DFT results

1. BaY3Pd (Pm-3m): DFT (r2SCAN) (remark: doubtful) density of states within about 0.2 eV of the Fermi level 1.293 states/eV per atom
2. ScZr₂Al₆ (No. 191), cell parameters taken from ScZr₂Ga₆: SCAN+rVV10 density of states within about 0.2 eV of the Fermi level 0.382 states/eV per atom
3. ZrNi₂As₂ (No. 139): DFT (r2SCAN) density of states within about 0.2 eV of the Fermi level 0.501 states/eV per atom
4. TiMoRuPt (Ama2): SG4 density of states within about 0.2 eV of the Fermi level 0.973 states/eV per atom
5. LaPtSn (No. 187), (11-20) plane strained biaxially by -1.2%: DFT (PBEsol) density of states within about 0.2 eV of the Fermi level 0.489 states/eV per atom, mean Fermi velocity 4.423 10⁵ m/s, energy relative to the unstrained cell 1.967 meV/atom, mean in-plane stress, positive in tension -1.145 GPa
6. TiTaNbIr (No. 216), (001) plane strained biaxially by -0.5%: MS1 density of states within about 0.2 eV of the Fermi level 0.741 states/eV per atom, mean Fermi velocity 3.714 10⁵ m/s, energy relative to the unstrained cell 1.058 meV/atom, mean in-plane stress, positive in tension -1.904 GPa
7. Cr₂Rh (No. 227): DFT-LDA density of states within about 0.2 eV of the Fermi level 0.806 states/eV per atom
8. In₄BAs₃Sb₂ (No. 160): LAK density of states within about 0.2 eV of the Fermi level 0.070 states/eV per atom
9. Hf₂Nb₂Ga (No. 139): HISS density of states within about 0.2 eV of the Fermi level 0.706 states/eV per atom
10. MnCoGa (No. 107): DFT (PBEsol) density of states within about 0.2 eV of the Fermi level 0.987 states/eV per atom, mean Fermi velocity 2.339 10⁵ m/s, spin polarisation near the Fermi level -48.43 %, shear modulus (Hill average) 40.46 GPa, Young's modulus (Hill average) 108.4 GPa, elastic constant C11 108.8 GPa
11. LiPtAl₂ (No. 225): r²SCAN+rVV10 density of states within about 0.2 eV of the Fermi level 0.231 states/eV per atom, mean Fermi velocity 10.36 10⁵ m/s
12. Nb₂IrCo₃ (No. 166), cell parameters taken from Zr₂IrCo₃: hybrid DFT (HSE06) density of states within about 0.2 eV of the Fermi level 0.392 states/eV per atom, spin polarisation near the Fermi level 2.97 %, largest spin moment on one atom 2.008 μB